Calculated properties

Calculations on Niᵢ in cubic carbon [Fd3̄m, No. 227] (+1 charge state with 1 unpaired e⁻) with DFT-r2SCAN (remark: rough, as its electronic state depends on the k-points) yield a nearest-neighbor Ni–C distance of 1.66 Å, a d(Ni–C) for the 2nd–3rd nearest C atoms of 1.76 Å, a distance from Ni to each of its 4th through 5th closest C neighbors of 1.82 Å, a distance from Ni to each of its 6th through 7th closest C neighbors of 1.88 Å and a distance from Ni to each of its 8th through 9th closest C neighbors of 1.99 Å.